{"formula": "monoclinic GaAuCd₂Se₄", "sg": "Cm", "xc": "HSE06", "calculated minimum direct energy gap [eV]": 0.38}
{"formula": "tetragonal In₅Hf₂", "sg": "P4/mbm", "xc": "r2SCAN", "shear modulus μ [GPa]": 51, "Young's modulus (Y) [GPa]": 128}
{"formula": "cubic ordered In₀.₇₅Al₀.₂₅Sb", "sg": "P4̄3m", "xc": "G₀W₀@r2SCAN, with spin-orbit coupling where it matters, averaged at 300 K, over all directions", "⟨mh*⟩ (G₀W₀) [mₑ]": 0.362}
{"formula": "Ag2CdSiSe4", "sg": "I-42m", "xc": "AMSET without the carriers' screening of phonons (r2SCAN's bands fitted to HSE06's, with spin-orbit coupling)", "polar optical phonon (POP) fraction of intrinsic hole scattering at 300 K [%]": 89, "best-to-worst-axis S²σ ratio at 300 K from AMSET, at the hole concentration that maximises the best-axis S²σ": 3.0, "peak thermoelectric power factor (PF) for holes along the most favorable axis calculated with AMSET at 300 K [μW/(cm K²)]": 10.9, "hole conductivity σp from AMSET (10¹⁹ holes/cm³, 300 K) [S/cm]": 24, "μp from AMSET at 300 K and 10¹⁹ holes/cm³ [cm² V⁻¹ s⁻¹]": 15}
{"formula": "tetragonal V₈N", "sg": "P4₂/mnm", "xc": "r2SCAN", "E_form [eV/atom]": -0.4}
{"formula": "body-centered tetragonal tin(001) slab", "sg": "I4/mmm", "experiment": "Sn (I41/amd): mean surface energy = 0.68 J/m² (solid at melting point)", "xc": "r2SCAN", "surface energy σ [J/m^2]": 0.1}
{"formula": "rhombohedral ordered MgTe₀.₅Se₀.₅(011̄8) slab", "sg": "R3m", "xc": "r2SCAN", "surface energy σ [J/m^2]": 0.4}
{"formula": "tetragonal SnCdNa₂S₄(101) slab", "sg": "I4̄", "xc": "r2SCAN+rVV10", "remark": "perhaps lowered by a distortion", "surface energy σ [J/m^2]": 0.5}
{"formula": "tetragonal FeNb₂B₂", "sg": "P4/mbm", "xc": "r2SCAN, with independent particles", "optical constant k of the film at 365 nm": 2.54, "film refractive index at 365 nm": 3.05}
{"formula": "MnWO4", "sg": "P2/c", "xc": "r2SCAN", "shear modulus μ [GPa]": 56, "Young's modulus (Y) [GPa]": 149}
{"formula": "orthorhombic silver sulfate", "experiment": "density = 5.45 g/cm³ (orthorhombic, 302.4 K)", "xc": "r2SCANh", "calculated minimum direct energy gap [eV]": 2.91, "crystal density [g cm⁻³]": 5.42, "energy relative to the most stable decomposition products [meV atom⁻¹]": -54}
{"formula": "orthorhombic AuCuS", "sg": "Pbcm", "xc": "HSE06", "calculated band gap [eV]": 2.0}
{"formula": "cubic SnHfSrBaO₆", "sg": "F4̄3m", "xc": "HSE06", "calculated minimum direct energy gap [eV]": 5.92, "calculated band gap in the presence of spin-orbit coupling [eV]": 5.92}
{"formula": "hexagonal RbSrCO₃F", "sg": "P6̄m2", "xc": "Boltzmann equation in r2SCAN", "mean relative phonon linewidth at 300 K (BTE, r2SCAN) [%]": 15.22}
{"formula": "delafossite copper gallium oxide", "case": "temperature: 300", "xc": "r2SCAN", "κL along c at 300 K (r2SCAN-BTE) [W m-1 K-1]": 42.76}
{"formula": "GaSiO3", "sg": "P-31m", "xc": "Boltzmann equation in the hybrid HSE06", "ratio of maximum to minimum directional lattice thermal conductivity at 300 K from the Boltzmann transport equation with HSE06": 1.65, "lowest principal lattice thermal conductivity κ_lat at T = 300 K with the HSE06 hybrid functional [W m-1 K-1]": 30.8, "average phonon broadening relative to mode frequency at 300 K from the BTE with the HSE06 hybrid functional [%]": 0.71, "HSE06-BTE ⟨κl⟩ at 300 K [W m-1 K-1]": 44.09}
{"formula": "C15 W₂Zr", "xc": "the Boltzmann equation for a metal (on r2SCAN's electron-phonon coupling, with PBEsol's spin-orbit correction)", "electron MFP at 300 K [nm]": 15.0, "phonon contribution to the electrical resistivity at 300 K [uOhm cm]": 12.01, "300 K resistivity of 8-nm-wide square nanowires from r2SCAN, corrected for spin-orbit interaction where applicable [uOhm cm]": 31.3, "τ_Drude (300 K, r2SCAN, SOC-corrected where applicable) [fs]": 20.2, "r2SCAN electrical resistivity anisotropy ratio (max/min, including any SOC correction)": 1.00, "minimum over directions of the phonon-limited resistivity ρ at 300 K (r2SCAN, with SOC correction if any) [uOhm cm]": 12.01}
{"formula": "orthorhombic YPS", "sg": "Pnma", "xc": "r2SCAN+rVV10", "E_form [eV/atom]": -1.8}
{"formula": "Sc3IrAl3Ge2", "sg": "P-62m", "xc": "r2SCAN", "electrical resistivity at 300 K [uOhm cm]": 42}
{"formula": "tetragonal ordered ZnTe₀.₈S₀.₂", "sg": "I4̄", "xc": "r2SCAN", "incompressibility [GPa]": 54}
{"formula": "B8O", "sg": "Cm", "case": "(010) surface", "xc": "r2SCAN", "valence band maximum below the vacuum level [eV]": 4.8}
{"formula": "Ti3Co4Ga", "sg": "R-3m", "xc": "r2SCAN, with independent particles", "optical constant k of the film at 365 nm": 3.68, "film refractive index at 365 nm": 3.33}
{"formula": "hexagonal WSm₃O₆Cl₃", "sg": "P6₃/m", "xc": "HSE06", "remark": "4f levels left out", "calculated band gap [eV]": 4.3}
{"formula": "monoclinic barium orthotitanate", "sg": "P2₁/c", "xc": "HSE06", "remark": "without LO-TO splitting", "ω_max(Γ) [cm^-1]": 788}
{"formula": "monoclinic ordered CaGeAs₁.₅P₀.₅(111) slab", "sg": "C2", "xc": "r2SCAN", "remark": "perhaps lowered by a distortion", "surface energy σ [J/m^2]": 0.6}
{"formula": "rhombohedral In₂Sc₂N", "sg": "R3̄m", "xc": "r2SCAN", "magnetization M [μB/atom]": 0.0}
{"formula": "tetragonal MoSc₂O₆", "sg": "P4₂/mnm", "xc": "PBE0", "calculated band gap [eV]": 3.9}
{"formula": "monoclinic Ni₂Hf₂P₃", "sg": "C2/m", "xc": "r2SCAN", "second-highest principal plasma energy divided by the highest": 0.99, "solar absorption efficiency of a flat surface [%]": 47, "light transmittance τv of a layer of thickness 10 nm under daylight illumination [%]": 29, "−Re(ε)/Im(ε) at a wavelength of 633 nm": 0.00, "reflectance at 633 nm [%]": 48, "absolute reflectance anisotropy between polarizations at 633 nm [points]": 5}
{"formula": "monoclinic CdCu₂SiTe₂S₂", "sg": "C2", "xc": "strained cells' stresses (r2SCAN)", "longitudinal elastic constant cl (input to AMSET) [GPa]": 101}
{"formula": "monoclinic NiYF₅", "sg": "C2/c", "xc": "r2SCAN+U", "largest site-resolved magnetic moment [Bohr magnetons]": 1.75, "saturation magnetization [T]": 0.00, "ferromagnetic stabilization energy relative to the lowest competing magnetic order [meV per magnetic atom]": -8}
{"formula": "trigonal barium tetragermanate", "sg": "P321", "case": "wavelength: 193, thickness: 2000, diameter: 50, bias: 3, gap: HSE06, bands: semilocal, electron mobility: 66", "xc": "a photodiode's simulation (drift-diffusion from r2SCAN and HSE06, with an input set by hand)", "remark": "with an input set by hand", "photodiode 3 dB bandwidth [GHz]": 4.61, "QE (λ = 193 nm) [%]": 100, "bandwidth-efficiency product (BEP) [GHz]": 4.61, "photodiode saturation current density [A/cm²]": 373.2}
{"formula": "ScHfSn", "sg": "P63/mmc", "xc": "r2SCAN", "second-highest principal plasma energy divided by the highest": 0.54, "solar absorption efficiency of a flat surface [%]": 47, "light transmittance τv of a layer of thickness 10 nm under daylight illumination [%]": 26, "−Re(ε)/Im(ε) at a wavelength of 633 nm": 0.00, "reflectance at 633 nm [%]": 51, "absolute reflectance anisotropy between polarizations at 633 nm [points]": 0}